Simulation summary

r2SCAN+rVV10 run on fluorinated rutile GeO2(110), with 5.6 terminal F and 5.6 bridging F per nm², surface O atom (bonded to 3 Ge; 3.1 Å below the surface's top heavy atom; one of 6 alike) finished: shortest O-Ge bond distance = 1.84 Å, max. O-Ge bond distance = 1.93 Å